{"formula": "homogeneous gas reaction in which TaH2I3 and SiH4 swap ligands to yield TaH3I2 and SiH3I", "xc": "ωB97M-V//ωB97X-D3(BJ)", "remark": "not checked against measurements", "activation enthalpy at 298 K (from separated reactants, singlet path) [kJ/mol]": 77.6}
{"formula": "monoclinic HfO2", "sg": "P21/c", "case": "Hg on Hf's site, charge -3, spin 1/2, about C1 symmetry, nucleus: Hg with 6 O at 2.28 to 2.59 Å, part of the defect and with the most spin", "xc": "PBEsol on HSE06 geometries", "remark": "this charge is never the stable one", "net spin on the atom (in its Voronoi cell) [electrons]": 0.392}
{"formula": "hydroxylated m-ZrO2(001) slab with 7.5 bridge-bonded OH per nm² of surface", "case": "N atom (in C8H26HfN4; bonded to H, 2 C and Hf) of reacted Hf(NMe2)4 (turned into C8H26HfN4 (with H2 from the slab, on O)), θ = 0.93 nm⁻²", "xc": "PBEsol ΔSCF on r2SCAN+rVV10 geometries", "remark": "not checked against measurements; other products may be lower", "core-level N 1s binding-energy shift (relative to N bonded to 2 C and Hf in gaseous Hf(NMe2)4) [eV]": 2.11}
{"formula": "near-interface V_Ge in a SiO2/Si0.5Ge0.5(001) stack (Si0.5Ge0.5 strained to the Si lattice)", "case": "6.2 Å from interface 2 on the Si0.5Ge0.5 side, at a site with 2 Ge and 2 Si nearest neighbours", "xc": "HSE06", "remark": "one site in one model; this method missed its lab check", "isotropic Si-29 hyperfine coupling of the atom with the most spin (charge state -1) [MHz]": -410.4}
{"formula": "V_O in a-Ga-Sn-O (Ga:Sn = 1:1)", "case": "avg. over sites", "xc": "r2SCAN", "remark": "a learned potential made the glass; not checked against measurements; the RPA puts such levels lower in energy; some of its traps are shallow in r2SCAN, and may ionise in a larger cell; at some sites another trap is over 1 eV lower", "transition level below conduction band (+2/0) [eV]": -0.23, "transition level below conduction band (+2/0, after any downhill hop at each charge) [eV]": -0.34, "transition level below conduction band (+2/0, with both charges kept at one site) [eV]": 0.00}
{"formula": "amorphous Ga-Zn-O with Ga:Zn = 5:1", "case": "Ga atom (bonded to 5 O; to 4 O without the defect; 3.07 Å from the defect) at interstitial H (charge +1; as a hydroxyl; nearest metals Ga at 2.3 Å, Ga at 2.4 Å, Ga at 2.7 Å, Ga at 2.9 Å and Ga at 3.0 Å)", "xc": "r2SCAN", "remark": "such values missed their lab check; a learned potential made the glass", "quadrupole coupling C_Q of ⁷¹Ga [MHz]": -25.1, "field-gradient asymmetry η": 0.62}
{"formula": "InGaZnO4 quenched into the amorphous state at 3 K ps⁻¹", "case": "In atom (bonded to 6 O; 2.86 Å from the defect) at interstitial H (charge +1; as a hydroxyl; nearest metals Ga at 2.4 Å, Zn at 2.5 Å, In at 2.9 Å, Zn at 3.0 Å and Ga at 3.3 Å)", "xc": "r2SCAN", "remark": "not checked against measurements; a learned potential made the glass; without the cell's charged background, about 0.2 eV higher per unit of positive charge; with the core hole its sign may differ", "initial-state In 1s binding-energy shift (relative to its element's mean in the defect-free film) [eV]": -0.06, "initial-state In 1s binding-energy shift (relative to the same atom without the defect) [eV]": 0.17}
{"formula": "hexagonal La2O3", "sg": "P-3m1", "case": "F on O's site next to Zr on La's site, charge +1, spin 1/2, on the O site with 6 La at a mean 2.73 Å, about C1 symmetry, nucleus: Zr with 5 O at 2.06 to 2.16 Å, part of the defect and with the most spin", "xc": "PBEsol on HSE06 geometries", "remark": "hardly checked against measurements for such a metal; much of the isotropic part may be the PAW potential's error; the isotropic part is numerically unsure by about 3 MHz; the orbital term is left out, and may be large; the isotropic part lacks core polarization", "isotropic ⁹¹Zr hyperfine coupling a [MHz]": -46.3}
{"formula": "cyclo[CH(SiI2)CHCHCHCH]* → cyclo[CH(SiI)CHCHCHCH]* + I* on the Mo/Si-terminated tetragonal MoSi2(110) surface", "xc": "RPBE//rev-vdW-DF2", "remark": "not checked against measurements", "reaction energy (each species adsorbed separately) [eV]": -0.07}
{"formula": "amorphous phase of In-Ga-Zn-O with 2:3:1 cation stoichiometry", "case": "O atom (bonded to 2 In and 1 Ga; 3.53 Å from the defect) at an O vacancy holding one H (charge -1; as H on metal; the missing O was bonded to 2 In and 2 Ga; nearest metals In at 1.6 Å, In at 2.1 Å, Ga at 2.2 Å, Ga at 2.3 Å and Zn at 3.4 Å)", "xc": "r2SCAN", "remark": "not checked against measurements; a learned potential made the glass; metals trap two of the electrons, and in HSE06 such forms are almost never as stable as charge +1; without the cell's charged background, about 0.2 eV higher per unit of positive charge; with the core hole its sign may differ", "initial-state O 1s binding-energy shift (relative to its element's mean in the defect-free film) [eV]": -0.15, "initial-state O 1s binding-energy shift (relative to the same atom without the defect) [eV]": -0.15}
{"formula": "β-Si3N4(0001) functionalized with NH2 at 6.0/nm² and NH at 6.0/nm²", "case": "band of the wag of NH2 bonded to Hf and Si (mixed with the twist of NH2 bonded to Hf and Si; the higher in wavenumber of 2 such; one mode per cell) at the reacting site after the step N-HfCl2(NH2)* + NH3 → N-HfCl(NH2)2* + HCl (earlier: HfCl4 binds at N-H and loses Cl as HCl, then NH3 replaces the grafted group's Cl with NH2, releasing HCl), 1.5 nm² per periodic cell", "xc": "r2SCAN+rVV10", "remark": "not checked against measurements; the product may have lower forms", "infrared intensity (per cell, field normal to the surface) [km/mol]": 20}
{"formula": "fluorinated wurtzite ZnO(10-10), with 11.9 F per nm²", "case": "ligand transfer F* + Al(C2H5)3 → C2H5* + AlF(C2H5)2, which hands C2H5 to a top Zn atom (originally bonded to 4 F and 1 O), 1.34 nm² cell", "xc": "rev-vdW-DF2//r2SCAN+rVV10", "remark": "r2SCAN+rVV10 missed its lab check on barriers; a higher saddle may lie on the way; a lower path may exist; a more strongly bound state lies off this path; its electronic state is in doubt; the surface is metastable, as it has a lower form", "overall barrier (largest rise from any state to a later one, desorption included) [eV]": 1.46}
{"formula": "amorphous phase of In-Ga-Zn-O with 1:3:2 cation stoichiometry", "case": "Ga atom (neighbours O at 1.78, 1.83, 1.84 and 1.96 Å; nearest metal Ga at 2.79 Å; 3.25 Å from the defect) at an O vacancy (charge +2; the missing O was bonded to 3 Ga; nearest metals Ga at 1.9 Å, Ga at 2.1 Å, Ga at 2.4 Å, Ga at 3.3 Å and Ga at 3.3 Å)", "xc": "HSE06 ΔSCF on r2SCAN geometries", "remark": "not checked against measurements; a learned potential made the glass; includes a lasting rearrangement of the glass; without the cell's charged background, about 0.2 eV higher per unit of positive charge", "core-level Ga 2p binding-energy shift (relative to its element's mean in the defect-free film) [eV]": 0.66}
{"formula": "clean Ge(100)-p(2×2) with buckled dimers", "case": "surface Ge atom (bonded to 3 Ge, and to Cl of the adsorbate; 0.6 Å below the adsorbate-free surface's top heavy atom) beside intact adsorbed AlMe2Cl, θ = 0.78 nm⁻²", "xc": "r2SCAN+rVV10", "remark": "at best metastable, as a reacted form is lower", "shortest bond length Ge-Ge [Å]": 2.45, "longest bond length Ge-Ge [Å]": 2.58, "bond length Ge-Cl (to the adsorbate) [Å]": 2.42}
{"formula": "hydroxylated (0001) surface of α-Al2O3 with a bridging OH density of 15.3 nm⁻²", "case": "reaction O-H* + Ga2Cl6 → O-Ga2Cl5* + HCl (first ligand exchange), in-plane supercell area 1.37 nm²", "xc": "r2SCAN+rVV10", "remark": "a bond of the adsorbed molecule has already changed", "zero-point correction to the adsorption energy before reaction [eV]": 0.02}
{"formula": "short-circuited Pt(001)/BaTiO3(001)/Pt(001) capacitor with a tetragonal P4mm film", "case": "17 cation planes, TiO2 termination, platinum (fcc) strained to fit the film, abrupt single-domain model, niobium replacing every outermost cation at the top interface, polarization pointing to the top", "xc": "RPBE on r2SCAN+rVV10 geometries", "remark": "the same calculation in HSE06 missed its lab check", "electron barrier (interface that the polarization points away from) [eV]": 0.33, "electron barrier (interface that the polarization points toward) [eV]": 0.56, "hole barrier (interface that the polarization points away from) [eV]": 1.58, "hole barrier (interface that the polarization points toward) [eV]": 1.36}
{"formula": "zirconium diboride (ZrB2)", "sg": "P6/mmm", "case": "F at a vacancy trap on the B sublattice, F adjacent to 3 Zr and 4 B", "xc": "r2SCAN", "vibrational energy ħω of F in the fixed host (lowest of three modes) [meV]": 42, "vibrational energy ħω of F in the fixed host (middle of three modes) [meV]": 65, "vibrational energy ħω of F in the fixed host (highest of three modes) [meV]": 65}
{"formula": "O vacancy near the interface of SiO2 on both polar faces of 4H-SiC", "case": "2.6 Å into the amorphous SiO2 from interface 2, the C face, (000-1), of 4H-SiC against SiO2, total charge 0, reaction: Si-Si + H2O → Si-OH + H-Si", "xc": "RPBE", "remark": "one path at one site in one model; not checked against measurements", "energy of the final state relative to the neutral site alone and H2O in the gas [eV]": -0.91}
{"formula": "transition state of the gas-phase protolysis YCp3 + HCl → YCp2Cl + CpH", "case": "singlet pathway", "xc": "ωB97X-D3(BJ)", "magnitude of the imaginary frequency [cm-1]": 852, "total Hirshfeld charge on the first reactant's atoms [e]": 0.03}
{"formula": "SiC", "sg": "P63mc", "case": "interstitial O at the Si core of the basal 30° Shockley partial, 4H polytype, Burgers vector 1/3⟨1-100⟩, line along ⟨11-20⟩, glide plane (0001), core structure: glide set, with its core atoms paired along the line, one defect per 12.3 Å of line", "xc": "HSE06 on r2SCAN geometries", "remark": "the same calculation in r2SCAN missed its lab check in Si", "binding energy to the dislocation (positive if they attract, Fermi level 0.72 eV above the valence band) [eV]": 2.54, "binding energy to the dislocation (positive if they attract, Fermi level 2.96 eV above the valence band) [eV]": 1.63}
{"formula": "amorphous In-Ga-O with In:Ga = 1:1", "case": "In atom (with a share of the trapped electrons; neighbours O at 2.12, 2.16, 2.19, 2.34 and 2.38 Å; nearest metal In at 2.77 Å; 2.69 Å from the defect) at interstitial H (charge -1; as a hydroxyl; nearest metals Ga at 2.5 Å, In at 2.5 Å, In at 2.7 Å, In at 2.7 Å and In at 2.8 Å)", "xc": "r2SCAN", "remark": "not checked against measurements; a learned potential made the glass; it may ionize in a larger cell; metals trap two of the electrons, and in HSE06 such forms are almost never as stable as charge +1; includes a lasting rearrangement of the glass; without the cell's charged background, about 0.2 eV higher per unit of positive charge; with the core hole its sign may differ", "initial-state In 1s binding-energy shift (relative to its element's mean in the defect-free film) [eV]": 0.41, "initial-state In 1s binding-energy shift (relative to the same atom without the defect) [eV]": 0.39}
{"formula": "InAlP2 (P-4m2) with 3.12% of the P sites occupied by Ge (6.8×10²⁰ cm⁻³)", "case": "atomically ordered alloy, neutral dopants on a regular lattice, r2SCAN cell of the dopant-free crystal, SOC off", "xc": "r2SCAN", "remark": "not checked against measurements; the valence band edge is ill-defined", "shift on doping of the lowest level into which the valence band edge splits (minority spin) [eV]": -0.237, "spectral weight of the lowest level into which the valence band edge splits (minority spin) [%]": 25, "shift on doping of the second-lowest level into which the valence band edge splits (minority spin) [eV]": 0.114, "spectral weight of the second-lowest level into which the valence band edge splits (minority spin) [%]": 45, "shift on doping of the third-lowest level into which the valence band edge splits (minority spin) [eV]": 0.525, "spectral weight of the third-lowest level into which the valence band edge splits (minority spin) [%]": 24}
{"formula": "the first transition state in the aqueous cleavage of the Sn-O bond of Sn(OH)3-OIn(OH)2(H2O) (a cluster model of an oxide of In, Ga, Zn or Sn, such as IGZO or ITO) by H2O2 (keeping its O-O bond)", "case": "3 further explicit waters, etchant at 1 mol/L, a path on which the metal first binds the new group; at this point: Sn-O forms and H transfer", "xc": "B3LYP-D4/C-PCM", "Sn-O distance (bond to the leaving group) [Å]": 2.075, "magnitude of the imaginary frequency [cm-1]": 83, "Sn-O distance (forming bond) [Å]": 3.163, "angle between the forming bond and the bond to the leaving group [degrees]": 78}
{"formula": "reaction of W(NH2)Cl4 with NH3 to form W(NH2)2Cl3 and HCl in the gas phase", "xc": "ωB97X-D3(BJ)", "activation entropy at 298 K and 1 bar (from separated reactants, doublet path) [J/(mol K)]": -153.8, "zero-point contribution to the activation enthalpy (from separated reactants, doublet path) [kJ/mol]": -2.4}
{"formula": "bare θ-TaN(0001), ending in Ta", "case": "ordered monolayer of the thiol C12H26S (R-SH → RS* + ½ H2, R = dodecyl), 3.84 molecules per nm², 2 per cell", "xc": "optB88-vdW on rev-vdW-DF2 geometries", "remark": "not checked against measurements; the uncoated surface has a lower, rebuilt form", "reaction energy per molecule (from the uncoated surface and the gas, negative if favourable) [eV]": -4.21}
{"formula": "amorphous Ga-Zn-O with Ga:Zn = 1:1", "case": "Ga atom (bonded to 4 O at 1.83 to 1.87 Å) (the higher in coupling of 2 such), defect-free, melt-quenched sample 7", "xc": "r2SCAN", "remark": "such values missed their lab check; a learned potential made the glass", "quadrupole coupling C_Q of ⁷¹Ga [MHz]": 18.2, "field-gradient asymmetry η": 0.51}
{"formula": "tetragonal perovskite BTO", "case": "Li_i center", "xc": "r2SCAN", "remark": "the perfect host is probably unstable at 0 K", "distance from the Li atom to its nearest neighbour, O (charge +1) [Å]": 1.91}
{"formula": "Ge4Se3S", "sg": "P-1", "case": "Ru_i center, chemically ordered alloy", "xc": "DD-RSH-CAM", "remark": "a lower state may be missing; this method missed its lab check", "highest stable charge [e]": 2, "lowest stable charge [e]": -2}
{"formula": "the reaction H2* + Cl* → HCl* + H* on Ni-terminated δ-Ni2Si(100) (axes b < a < c) precovered with 5.7 Cl per nm²", "case": "1.05 nm² cell", "xc": "optB88-vdW//rev-vdW-DF2", "remark": "the same calculation in rev-vdW-DF2 missed its lab check on clean surfaces' barriers; an adsorbed state may be short-lived", "reverse activation barrier from the separately adsorbed products [eV]": 0.64}
{"formula": "wurtzite GaN with 25% Be and 25% Si on the cation sublattice", "case": "zero stress, single Ga24Be12Si12N48 SQS, homogeneous polarization switching via the nonpolar h-BN-like phase", "xc": "r2SCAN+rVV10", "remark": "not checked against measurements", "switching barrier [meV per formula unit]": 487.5, "energy of the reversed state relative to the start, with the dopants left in place [meV per formula unit]": -1.1, "spontaneous polarization (half the charge switched along c) [μC/cm²]": 147.1}
{"formula": "Ag_4/ML-MoSe2 (ML = monolayer)", "case": "lowest-energy structure found, unreacted with the surface", "xc": "r2SCAN+rVV10", "remark": "this method missed its lab check; the program warned about an electronic state", "energy to detach one atom as an isolated adatom [eV]": 1.33}
{"formula": "a 4-layer stack of GaS in AbbA BccB CaaC BccB stacking", "case": "sites lettered from the bottom, anions in capitals", "xc": "rev-vdW-DF2", "remark": "not checked against measurements", "computed band gap [eV]": 1.7}